crystal; space group; case; theory; result
shandite-type Co3Sn2S2; -; -; DFT (PBE); "compressional wave velocity vp 4.97 km/s; transverse sound velocity 2.81 km/s; θD 369 K"
Na3WO4Cl; P4/nmm; on the r2SCAN structure; CAM-B3LYP; theoretical minimum vertical gap between the valence and conduction bands 9.36 eV